Calculated properties

1. amorphous SiO2 with 4.1 OH/nm², band of the O-H stretch of hydrogen-bonded OH bonded to Ru and Si (one mode per cell) at the reacting site before the step O-H* + O-Ru(EtCp)* → (O)2Ru* + EtCpH (earlier: Ru(EtCp)(dmpd) binds at O-H and loses dmpd as Hdmpd; dmpd = 2,4-dimethylpentadienyl), A_cell = 1.5 nm²: rev-vdW-DF2 (remark: one small patch, and a learned potential made the glass) mean length of the stretching bonds 0.994 Å
2. β-Si3N4(0001) with NH2 and NH coverages of 6.0 and 6.0 nm⁻², band of the symmetric C-H stretch of CH2 bonded to C and Si (mixed with the symmetric C-H stretch of CH3 bonded to O; one mode per cell) at the reacting site after the step N-H* + Si(nPr)(OMe)3 → N-Si(nPr)(OMe)2* + MeOH, A_cell = 1.5 nm²: PBEsol (remark: the product may have lower forms) mean length of the stretching bonds 1.109 Å
3. hydroxylated monoclinic HfO2(-111), with 2.3 terminal OH and 2.3 bridging OH per nm², band of the antisymmetric Mo-F stretch of F bonded to Mo (one mode per cell) at the reacting site after the step O-H* + MoF6 → O-MoF5* + HF, 1.3 nm² cell: PBEsol (remark: other bonds also changed, which the equation doesn't show; the product may have lower forms) mean length of the stretching bonds 1.843 Å
4. amorphous InGaZnO4 with 6.9 OH/nm², band of the O-H stretch of hydrogen-bonded OH bonded to Ga (one mode per cell) at the reacting site after the step O-H* + Si(OEt)4 → O-Si(OEt)3* + EtOH, A_cell = 1.2 nm²: r²SCAN+rVV10 (remark: one small patch, and a learned potential made the glass; the product may have lower forms) mean length of the stretching bonds 0.970 Å, Cartesian force constant between the bond's two atoms (along the bond) 45.9 eV/Å², hydrogen-bond length from H to O 2.00 Å
5. uncovered (0001) face of ruthenium, band of the C-H stretch of CH bonded to two C (one mode per cell) at the reacting site before the step C5H5* + H* → CpH (earlier: CpH dissociates at a bond to H), A_cell = 1.0 nm²: PBEsol mean length of the stretching bonds 1.111 Å